DFT results

Formula	Symmetry	Case	Functional	Remark	Result
tetragonal PdNi2Sn	P4/mmm	-	LDA	-	mean atomic volume 13.2 Å³ per atom
rhombohedral Nb3Mo3AgAl	R3	-	r2SCAN+SOC	-	mean atomic volume 16.5 Å³ per atom
trigonal Ga2Al4P3As3	P3m1	-	r2SCAN+D4	-	lowest Γ-point phonon frequency excluding acoustic modes (imaginary reported as negative) 48.22 cm-1; average high-frequency dielectric constant 8.459; mean long-wavelength refractive index 2.908
ScPt5S	P4/mmm	-	SevenNet-l3i5 (machine-learned potential)	-	ΔHf -0.61 eV atom⁻¹
NbVRu	I4mm	-	PBEsol	-	mean atomic volume 14.6 Å³ per atom
tetragonal CuGa2AsS2	I-4m2	-	PBEsol	-	lowest Γ-point phonon frequency excluding acoustic modes (imaginary reported as negative) 69.47 cm-1
hexagonal AuCuGa2O4	P-6m2	at 4 GPa	LDA+U	-	mean atomic volume 10.9 Å³ per atom
IrTeCl	P3m1	-	HSE06+D3(BJ)	-	calculated electronic band gap 2.02 eV
cubic HfAuZn2	F-43m	-	PBEsol	-	ΔHf -0.31 eV atom⁻¹
rhombohedral ordered In0.6Ga0.4As0.2Sb0.8	R3m	uniaxially strained by -0.75% along [0001]	r²SCAN	-	mean atomic volume 31.2 Å³ per atom
ZrTa2C	Cmmm	-1% biaxial strain in the (001) plane	HISS	-	near-Fermi-level density of states (DOS, window half-width ≈ 0.2 eV) 0.412 states/eV per atom; average electron speed at the Fermi level 5.133 10⁵ m/s; strain-induced change in total energy 5.109 meV atom⁻¹; mean in-plane stress (negative in compression) -5.159 GPa
trigonal Ba2SrBi2	P-3m1	-	r²SCAN	-	lattice parameter a 5.889 Å; c-axis lattice parameter 7.511 Å; ρ 5.744 g/cm³; average nearest-neighbour interatomic distance 3.530 Å
MnP-type platinum silicide	-	+3% equibiaxial strain in (100), other strain components zero	LDA	-	near-Fermi-level density of states (DOS, window half-width ≈ 0.2 eV) 0.254 states/eV per atom; strain-induced change in total energy 34.73 meV atom⁻¹; mean in-plane stress (negative in compression) 11.38 GPa
tetragonal Al4AsS3	I4/mmm	-	optPBE-vdW	-	near-Fermi-level density of states (DOS, window half-width ≈ 0.2 eV) 0.337 states/eV per atom
stannite Cu2HgGeS4	I-42m	+1% biaxial strain in the (110) plane	PET-OMAD-S (machine-learned potential)	without LO-TO splitting	highest phonon wavenumber at q = 0 (without LO–TO splitting) 357 cm-1
tetragonal Hf2Bi	I4/mmm	-	PET-MAD-S 1.6 (machine-learned potential)	-	ΔHf -0.15 eV atom⁻¹
A15 Mo3Ir	-	uniaxially strained by -2% along [111]	r²SCAN	without LO-TO splitting	highest phonon wavenumber at q = 0 (without LO–TO splitting) 274 cm-1
monoclinic PbZn3Se2STe	Cm	-	PBEsol	doubtful	hole effective mass mh* harmonically averaged over directions 0.648 m_e
La2Au3Zn	Pmm2	-	MACE-MPA-0 (machine-learned potential)	-	ΔHf -0.77 eV atom⁻¹
orthorhombic stannic oxide	Pbca	+1.5% equibiaxial strain in (001), other strain components zero	SevenNet-l3i5 (machine-learned potential)	-	strain-induced change in total energy 5.919 meV atom⁻¹; mean in-plane stress (negative in compression) 4.680 GPa
Heusler TaCo2Al	-	-0.75% isotropic strain within the (001) plane	r²SCAN	-	lowest Γ-point phonon frequency excluding acoustic modes (imaginary reported as negative) 204.7 cm-1
Mg4ZnO5	R-3m	-	TASK	-	calculated smallest direct gap 5.372 eV
monoclinic CdPO2Cl	P2_1/m	-	r2SCAN+D4	without LO-TO splitting	highest phonon wavenumber at q = 0 (without LO–TO splitting) 845 cm-1
monoclinic CdY4Se7	Cm	at the lattice parameters of MgY4Se7	PBEsol	doubtful	average high-frequency dielectric constant 9.366; mean long-wavelength refractive index 3.060
BeGa2SiN4	I-42m	-	SevenNet-0 (machine-learned potential)	-	lowest Γ-point phonon frequency excluding acoustic modes (imaginary reported as negative) 201.0 cm-1
M'-YTaO4	P2/c	-	r²SCAN	-	lowest Γ-point phonon frequency excluding acoustic modes (imaginary reported as negative) 119.6 cm-1
orthorhombic Mg2CdS2Se	Cmc2_1	-	PBEsol	-	transverse sound velocity vt of the polycrystalline aggregate 2.183 km s⁻¹; elastic Debye temperature θD 252.7 K
trigonal Hf4Al2CN	P-3m1	-	optB86b-vdW	-	mean atomic volume 16.0 Å³ per atom
orthorhombic ordered ZnS0.5Se0.5	Pmm2	-	PET-MAD-S 1.6+D3(BJ) (machine-learned potential)	-	directionally averaged lattice thermal conductivity κL at room temperature 15.51 W m-1 K-1; orientation-averaged phonon thermal conductivity at room temperature for isotopically pure material 16.20 W m-1 K-1
trigonal CsIrSe2	P-3m1	-	SevenNet-l3i5 (machine-learned potential)	without LO-TO splitting	highest phonon wavenumber at q = 0 (without LO–TO splitting) 185 cm-1
cubic KSrHgP	F-43m	-	PBEsol	-	electron effective mass m* 0.19 m_e
tetragonal Mo2AlSb3	P-4m2	-	r²SCAN	-	near-Fermi-level density of states (DOS, window half-width ≈ 0.2 eV) 0.352 states/eV per atom; spin polarisation in the vicinity of the Fermi level 45.14 %; max. atomic spin moment ms 0.780 μ_B; ħω_p (directional average) 2.474 eV; ħω_p,ab 2.642 eV; ħω_p,c 2.099 eV